DFT results

| formula | space group | theory | remark | net magnetic moment μ [Bohr magnetons per atom] |
|---|---|---|---|---|
| CuOsO<sub>3</sub> | #12 | r²SCAN | - | 0.0 |
| Ta<sub>2</sub>RuPdSn<sub>2</sub> | #122 | PBE | - | 0.0 |
| La4Gd2Pb2C | I4/mmm | r2SCAN+rVV10 | - | 0.0 |
| AgGdSe<sub>2</sub> | #109 | r²SCAN | - | 0.0 |
| Li<sub>2</sub>BeC | #129 | r²SCAN | - | 0.0 |
| YAsO<sub>4</sub> | #125 | r²SCAN | - | 0.0 |
| Rb2PdI5 | P4/mmm | r2SCAN+rVV10 | - | 0.0 |
| RhPtAs | #62 | r²SCAN | - | 0.0 |
| BeSiS3 | C2221 | r²SCAN | - | 0.0 |
| D019 WCo<sub>3</sub> | #194 | PBE | - | 0.2 |
| La<sub>3</sub>GaI<sub>4</sub> | #71 | rev-vdW-DF2 | - | 0.0 |
| LiPSO<sub>6</sub> | #1 | r²SCAN | - | 0.0 |
| Na<sub>2</sub>H<sub>2</sub>S<sub>3</sub>O<sub>10</sub>F<sub>2</sub> | #5 | r2SCAN+rVV10 | - | 0.0 |
| YMnOs | #74 | r²SCAN | - | 0.0 |
| CrNbO4 | Pnc2 | r2SCAN+rVV10 | - | 0.5 |
| KAgTe | #129 | HSEsol | - | 0.0 |
| Sc<sub>2</sub>Fe<sub>3</sub>Ge | #194 | r²SCAN | - | 0.0 |
| CdZn<sub>2</sub>V<sub>6</sub>O<sub>12</sub> | #15 | r2SCAN+U | - | 0.0 |
| SrOsO<sub>4</sub> | #7 | r²SCAN | - | 0.0 |
| Li<sub>5</sub>TmMg<sub>2</sub>Ir<sub>2</sub> | #166 | r²SCAN | 4f moments left out | 0.0 |
| NpRh<sub>2</sub>Al | #139 | r²SCAN | - | 0.0 |
| Co4As3S5 | R3 | r²SCAN | - | 0.1 |
| Tl<sub>3</sub>Fe<sub>3</sub>O<sub>3</sub>(AsO<sub>4</sub>)<sub>2</sub> | #5 | r²SCAN | - | 0.0 |
| Cs3Rb2Br2Cl3 | P4/mmm | r2SCAN+rVV10 | - | 0.0 |